{"formula": "a-InGaZnO (In:Ga:Zn = 1:4:1)", "case": "Ga atom (bonded to 4 O; 3.38 Å from the defect) at interstitial H (charge -1; as H on metal; nearest metals Ga at 1.6 Å, Zn at 2.5 Å, Ga at 2.7 Å, In at 2.9 Å and In at 3.3 Å)", "xc": "LAK on r2SCAN geometries", "remark": "such values missed their lab check; a learned potential made the glass; usually not the lowest form at this charge", "quadrupole coupling C_Q of ⁷¹Ga [MHz]": 20.2}
{"formula": "polar orthorhombic (Pca21) Hf0.5Zr0.5O2 with Ga on 6.25% of the cation sites and compensating vacancies on 1.56% of the O sites", "case": "(001) layer under equibiaxial strain of -1%, one Hf15Zr15Ga2O63 special quasi-random cell, domain-wall-free switching with interchange of spacer and polar sublayers", "xc": "r2SCAN+rVV10", "remark": "not checked against measurements", "switching barrier [meV per formula unit]": 46.6, "energy of the reversed state relative to the start, with the dopants left in place [meV per formula unit]": 25.5, "spontaneous polarization (half the charge switched along c) [μC/cm²]": 48.4}
{"formula": "the gas-phase dissociative electron attachment e⁻ + TaF2Cl2 → TaFCl2⁻ + F", "xc": "PBE0-D3(BJ)//ωB97X-D3(BJ)", "remark": "not checked against measurements", "thermochemical threshold energy at 0 K [eV]": 4.66}
{"formula": "m-ZrO2(-111) hydroxylated with 4.5 bridging OH nm⁻²", "case": "MoCl5 adsorbed, surface cell area 1.33 nm²", "xc": "transition-state theory on r2SCAN+rVV10", "remark": "not checked against measurements; includes a rearrangement of the surface", "Arrhenius activation energy of molecular desorption (250 °C) [eV]": 3.21, "log10 of the prefactor of molecular desorption in s⁻¹ (250 °C)": 17.8, "log10 of the rate constant of molecular desorption in s⁻¹ (150 °C)": -20.4, "log10 of the rate constant of molecular desorption in s⁻¹ (250 °C)": -13.1, "log10 of the rate constant of molecular desorption in s⁻¹ (350 °C)": -8.1, "log10 of the rate constant of molecular desorption in s⁻¹ (450 °C)": -4.6}
{"formula": "aluminum and niobium co-doped Hf0.5Zr0.5O2, monoclinic P21/c polymorph, 12.5% and 12.5% of cation sites respectively", "case": "zero pressure, one Hf12Zr12Al4Nb4O64 SQS", "xc": "r2SCAN+rVV10", "remark": "not checked against measurements", "energy relative to the polar Pca21 phase [meV per formula unit]": -45.0}
{"formula": "gas-phase reaction SiBr(OMe)3 → Si(OMe)3 + Br", "xc": "PBE0-D3(BJ)", "bond dissociation enthalpy at 298 K [kJ/mol]": 420.6, "reaction entropy at 298 K and 1 bar [J/(mol K)]": 148}
{"formula": "amorphous ternary oxide containing indium and zinc in a mole ratio of 2 to 1", "case": "O vacancy (charge +1; the missing O was bonded to 2 In and 1 Zn; nearest metals Zn at 2.0 Å, In at 2.0 Å, In at 2.0 Å, In at 3.6 Å and Zn at 3.6 Å)", "xc": "LAK on r2SCAN geometries", "remark": "not checked against measurements; a learned potential made the glass; the structure isn't a minimum in HSE06; it may ionize in a larger cell; this form is never the stable one in HSE06", "standard deviation of the whole ESR pattern from In, Ga and H hyperfine splittings [mT]": 435.6, "standard deviation of the whole ESR pattern from In, Ga and H hyperfine splittings (without the nucleus that adds most) [mT]": 15.8, "participation ratio of the spin (as a share of a cell of about 170 atoms)": 0.037}
{"formula": "interstitially incorporated Al in amorphous Si2N2O", "case": "charge state +3, ground-state site in each structural model, averaged over models", "xc": "r2SCAN", "remark": "this method missed its lab check; a learned potential made the glass; the guest binds to a flaw of the glass in some cells", "distance from Al to its nearest atom [Å]": 1.73}